* Si dangling bond (backed by three O) with added O near the interface of SiO2 on Si(001), at a depth of 3.1 Å in amorphous SiO2 from interface 1: r2SCAN (remark: one site in one model; shallow levels aren't counted; a lower structure may be missing; the defect moves or rebonds away from this site) defect charge stable across the Si bandgap -1 e
* a Si dangling bond (backed by two Si and one O) with Al in place of the Si near the interface of HfO2/SiO2 on Si(001), 0.6 Å into the Si from interface 1, the upper (001) face of Si against SiO2: HISS (remark: one site in one model; shallow levels aren't counted) defect charge stable across the Si bandgap 0.00 e